Simulation summary

DFT-HSE06 run on SrSnO2 (Pmmn, orthorhombic) finished: calculated min. direct gap = 1.89 eV